Simulation summary

At the LAK on r2SCAN geometries level, an O atom (bonded to 1 In and 3 Zn; 2.77 Å from the defect) at an O vacancy holding one H (charge +1; as H on metal; the missing O was bonded to 2 In and 2 Zn; nearest metals Zn at 2.0 Å, Zn at 2.1 Å, In at 2.1 Å, In at 2.4 Å and Zn at 3.4 Å) in indium zinc oxide (amorphous, 1 In per 2 Zn) (remark: such values missed their lab check; a learned potential made the glass) shows an oxygen-17 quadrupolar coupling C_Q of -2.01 MHz.
According to HSE06 on r2SCAN geometries, an O atom (bonded to 4 In; 3.61 Å from the defect) at an O vacancy (charge 0; the missing O was bonded to 2 In and 1 Ga; nearest metals Ga at 1.7 Å, In at 1.9 Å, In at 2.0 Å, Ga at 3.7 Å and In at 3.7 Å) in indium gallium oxide (amorphous, 1 In per 1 Ga) (remark: such values missed their lab check; a learned potential made the glass; the structure isn't a minimum in HSE06) has an oxygen-17 quadrupolar coupling C_Q of -3.44 MHz.
According to r²SCAN, an O atom (bonded to 2 In and 2 Zn at 1.93 to 2.14 Å) in indium zinc oxide (amorphous, 1 In per 1 Zn) (defect-free, quenched sample 2) (remark: such values missed their lab check; a learned potential made the glass) has an oxygen-17 quadrupolar coupling C_Q of -1.81 MHz and a quadrupolar asymmetry parameter ηQ of 0.87.
According to HSE06 on r2SCAN geometries, an O atom (bonded to 2 In, 1 Ga and 1 Zn; 3.32 Å from the defect) at interstitial H (charge -1; as a hydroxyl; nearest metals Ga at 2.5 Å, In at 2.6 Å, In at 2.8 Å, In at 2.8 Å and In at 3.1 Å) in low-density amorphous InGaZnO4 (5.24 g/cm³) (remark: such values missed their lab check; a learned potential made the glass; metals trap two of the electrons, and in HSE06 such forms are almost never as stable as charge +1) has an oxygen-17 quadrupolar coupling C_Q of 4.55 MHz.
At the HSE06 on r2SCAN geometries level, an O atom (bonded to 3 Ga; 2.47 Å from the defect) at an O vacancy holding one H (charge +1; as H on metal; the missing O was bonded to 3 Ga; nearest metals Ga at 1.7 Å, Ga at 1.8 Å, Ga at 2.4 Å, Ga at 3.0 Å and Ga at 3.1 Å) in amorphous Ga2O3 (remark: such values missed their lab check; a learned potential made the glass; includes a lasting rearrangement of the glass) shows an oxygen-17 quadrupolar coupling C_Q of 5.74 MHz.
At the HSE06 on r2SCAN geometries level, an O atom (bonded to 3 In and 1 Zn at 2.05 to 2.24 Å) in a-InGaZnO (In:Ga:Zn = 2:1:1) (defect-free, quenched sample 2) (remark: such values missed their lab check; a learned potential made the glass) shows an oxygen-17 quadrupolar coupling C_Q of -2.62 MHz.
At the r²SCAN level, an O atom (bonded to 3 In and 1 Ga; 2.76 Å from the defect) at an O vacancy (charge 0; the missing O was bonded to 3 In and 1 Ga; nearest metals Ga at 1.6 Å, In at 1.9 Å, In at 2.4 Å, In at 2.5 Å and In at 3.7 Å) in indium gallium oxide (amorphous, 3 In per 1 Ga) (remark: such values missed their lab check; a learned potential made the glass; the sign means little, as η is near 1) shows an oxygen-17 quadrupolar coupling C_Q of 2.68 MHz and a quadrupolar asymmetry parameter ηQ of 0.96.
At the LAK on r2SCAN geometries level, an O atom (bonded to 2 In and 1 Ga at 1.83 to 2.27 Å) in amorphous In-Ga-Zn oxide (In:Ga:Zn = 1:2:1) (defect-free, quenched sample 3) (remark: such values missed their lab check; a learned potential made the glass) shows an oxygen-17 quadrupolar coupling C_Q of 3.70 MHz.